Calculated properties

Task: estimate the DFT (PBEsol) result for MgLa2SnO6 in R-3.
Answer: lowest optical phonon at the zone centre (negative if imaginary) -51.02 cm⁻¹

Q: What does PET-OMat-S (machine-learned potential) give for Zn2SnTe2Se2 in P2 (at 6 GPa)?
A: The lowest optical phonon at the zone centre (negative if imaginary) is 39.07 cm⁻¹.

Task: estimate the r2SCAN meta-GGA result for SC16 GaAs.
Answer: lowest optical phonon at the zone centre (negative if imaginary) 71.45 cm⁻¹

Q: What does HSE06 hybrid DFT give for Ti3Sn in Pm-3m (+1% [111] uniaxial strain, lateral dimensions fixed)?
A: The lowest optical phonon at the zone centre (negative if imaginary) is 121.5 cm⁻¹.

Task: estimate the r2SCAN meta-GGA result for TiPt8 in I4/mmm.
Answer: lowest optical phonon at the zone centre (negative if imaginary) 90.80 cm⁻¹

Q: What does r2SCAN meta-GGA give for NbP in Cmcm?
A: The lowest optical phonon at the zone centre (negative if imaginary) is 74.65 cm⁻¹.

Q: What does DFT-LDA give for α-Li3BN2 (under an applied pressure of 10 GPa)?
A: The lowest optical phonon at the zone centre (negative if imaginary) is 83.26 cm⁻¹.

Q: What does HSE06 hybrid DFT give for NiCoO2 in R-3m (+3.6% biaxial strain in the (0001) plane)?
A: The lowest optical phonon at the zone centre (negative if imaginary) is 201.2 cm⁻¹.

Q: What does MACE-MPA-0 (machine-learned potential) give for In3Bi2 in P-3m1 (lattice fixed to that of In3Sb2)?
A: The lowest optical phonon at the zone centre (negative if imaginary) is 32.94 cm⁻¹.

Task: estimate the SevenNet-l3i5 (machine-learned potential) result for NiTiAl2 in P3m1.
Answer: lowest optical phonon at the zone centre (negative if imaginary) 99.49 cm⁻¹

Q: What does DFT (PBEsol) give for BaCuInSn2 in Imm2?
A: The lowest optical phonon at the zone centre (negative if imaginary) is 47.35 cm⁻¹, the electron-phonon coupling constant λ is 0.333 and the electrons' mean free path at 300 K is 10.30 nm.

Task: estimate the DFT (PBEsol) result for PbGe2Si2 in Imm2 (lattice fixed to that of SnGe2Si2).
Answer: lowest optical phonon at the zone centre (negative if imaginary) 29.30 cm⁻¹